* ilmenite-type NiTiO$_{3}$, -1.5% axial strain along [0001] at fixed cross-section: HSE06 (remark: not the ground state) lowest Γ-point phonon frequency excluding acoustic modes (imaginary reported as negative) 197.3 cm^-1